{"compound": "YScUO6", "space_group": "P-31c", "method": "r²SCAN shifted to the HSE06 gap", "ordinary refractive index at 589 nm": 2.13, "refractive index n in the crystallographic c direction at λ = 589 nm": 1.97}
{"compound": "K2NaSnCl5", "space_group": "Cmc2_1", "method": "r²SCAN+rVV10", "average net Bader charge per K atom [e]": 0.87, "average net Bader charge per Na atom [e]": 0.88, "average net Bader charge per Sn atom [e]": 1.29, "average net Bader charge per Cl atom [e]": -0.78}
{"compound": "AcSI", "space_group": "R-3m", "method": "r²SCAN+rVV10", "Bader volume averaged over Ac sites [Å3]": 25.9, "Bader volume averaged over S sites [Å3]": 32.7, "Bader volume averaged over I sites [Å3]": 54.6}
{"compound": "Mg2CuZn2", "space_group": "Pmmn", "method": "r²SCAN", "ρλ along the worst axis [×10⁻¹⁶ Ω m²]": 14.5}